DFT results

## In7NP6 (Imm2, No. 44)
GGA-PBEsol results
calculated gap between filled and empty levels: 0.000 eV

## Zn4RhSc (F-43m, No. 216), neutral Rh vacancy, supercell of 24 atoms
HSE results
calculated gap between filled and empty levels: 0.000 eV

## AlInAsSb (R3m, No. 160), neutral Al vacancy, supercell of 28 atoms
GGA-PBEsol results
remark: doubtful: the moment doesn't fit the electron count, so bands are partly filled on this k-mesh
calculated gap between filled and empty levels: 0.000 eV

## Ga3In4N7 (I-4m2, No. 119), As dopant on a N site (site 1 of 4), 7.14% As-doped
GGA-PBEsol results
calculated gap between filled and empty levels: 0.000 eV

## HgCd3SeTe3 (P3m1, No. 156), As dopant on a Te site (next to 4 Cd), 1 out of 12
BEEF-vdW results
calculated gap between filled and empty levels: 0.000 eV

## GaRhVTi (F-43m, No. 216), Ag dopant on a Rh site, 1 out of 8
r²SCAN results
calculated gap between filled and empty levels: 0.172 eV

## Al4CN2O (I-42m, No. 121), neutral C on the N site, supercell of 40 atoms
DD-RSH-CAM results
calculated gap between filled and empty levels: 1.962 eV
net spin moment of the cell: 1 μB
largest spin moment on one atom: 0.396 μB

## LiBaInCl6 (P312), Se substituting for Cl, 5.56% Se
HSE results
calculated gap between filled and empty levels: 2.003 eV
net spin moment of the cell: 1 μB
largest spin moment on one atom: 0.658 μB

## VMgO3 (Cmcm, No. 63), As dopant on a vanadium site, 1 out of 6
HSE results
calculated gap between filled and empty levels: 1.796 eV
net spin moment of the cell: 4 μB
largest spin moment on one atom: 0.783 μB

## SnGe9Si6 (R3m, No. 160), neutral Si vacancy (site 4 of 6), supercell of 48 atoms
HSE results
remark: doubtful: a label or description may not fit the structure that was computed
calculated gap between filled and empty levels: 0.000 eV

## Ga4As3Sb (Pmm2, No. 25)
SCAN+rVV10 results
calculated gap between filled and empty levels: 0.148 eV

## CrCuGeS4 (C2/m, No. 12), neutral Ge on the S site (next to 1 Cr, 1 Cu and 2 Ge), supercell of 28 atoms
r2SCAN+rVV10 results
remark: doubtful: the moment doesn't fit the electron count, so bands are partly filled on this k-mesh
calculated gap between filled and empty levels: 0.000 eV

## WMn2Si (P4/mmm), neutral W vacancy, 32-atom cell
GGA-PBEsol results
calculated gap between filled and empty levels: 0.000 eV

## CuSr2P2O8 (C2/m, No. 12), neutral interstitial O, supercell of 26 atoms
HSEsol results
remark: not the ground state
calculated gap between filled and empty levels: 3.336 eV
net spin moment of the cell: 2 μB
largest spin moment on one atom: 0.769 μB

## UCaLiF8 (I-4, No. 82), O dopant on a F site (3-fold site), 6.25% O-doped
SOGGA11-X results
calculated gap between filled and empty levels: 6.321 eV
net spin moment of the cell: 1 μB
largest spin moment on one atom: 1.004 μB

## stannite copper cadmium germanium selenide (I-42m, No. 121)
HISS results
calculated gap between filled and empty levels: 1.260 eV

## SnGe7 (P-4m2, No. 115), neutral Ge vacancy (site 3 of 4), supercell of 32 atoms
GFN1-xTB (tight binding) results
calculated gap between filled and empty levels: 0.000 eV

## Ga8N7P (Cm, No. 8), neutral Ga vacancy (site 2 of 6), supercell of 32 atoms
r²SCAN results
calculated gap between filled and empty levels: 0.000 eV

## ZrTe5 (zirconium pentatelluride) (Cmcm, No. 63)
r2SCAN+rVV10 results
calculated gap between filled and empty levels: 0.000 eV

## Sn3CaSe4 (Cmmm, No. 65), neutral Sn vacancy (site 2 of 2), supercell of 32 atoms
GGA-PBEsol results
calculated gap between filled and empty levels: 0.000 eV

## Bi2MgO4 (C2/m, No. 12), As dopant on an O site (next to 1 Bi and 2 Mg), 1 out of 16
r2SCAN+rVV10 results
calculated gap between filled and empty levels: 0.232 eV

## CuScSrSeTe2 (Cmcm, No. 63), neutral Sc on the Sr site, supercell of 36 atoms
GGA-PBEsol results
calculated gap between filled and empty levels: 0.000 eV

## GeSb2Te4 (GST-124) (R3m, No. 160), Rh dopant on a Ge site, 1 out of 7
r²SCAN results
calculated gap between filled and empty levels: 0.000 eV

## Cs2RuCl6 (cesium hexachlororuthenate) (Fm-3m, No. 225), Rb dopant on a Cs site, 1 out of 8
M06-SX results
calculated gap between filled and empty levels: 2.157 eV
net spin moment of the cell: 8 μB
largest spin moment on one atom: 1.702 μB

## Ge7S3SeTe3 (P1, No. 1), Sn dopant on a Ge site (site 3 of 7), 1 out of 14
HSEsol results
calculated gap between filled and empty levels: 0.084 eV

## HfSTe (P2_1/m, No. 11), N dopant on a S site, 1 out of 8
rev-vdW-DF2 results
calculated gap between filled and empty levels: 0.000 eV

## GeSiCSn (I2_12_12_1, No. 24), N dopant on a C site, 1 out of 8
LDA results
calculated gap between filled and empty levels: 0.000 eV

## GaInAg2Se2Te2 (C2, No. 5), Sb dopant on a Se site, 1 out of 8
r²SCAN results
calculated gap between filled and empty levels: 0.122 eV

## SbSe (P-3m1, No. 164)
HSE06+D3(BJ) results
calculated gap between filled and empty levels: 0.000 eV

## Cu2ZnSnS4 (I-4), Re substituting for Cu (site 2 of 2), 1 in 8
HSE results
calculated gap between filled and empty levels: 0.159 eV

## 1T-tin(IV) selenide (P-3m1, No. 164)
rVV10 results
calculated gap between filled and empty levels: 0.157 eV

## SrV2O5 (Pmmn)
HISS results
calculated gap between filled and empty levels: 4.670 eV
largest spin moment on one atom: 0.775 μB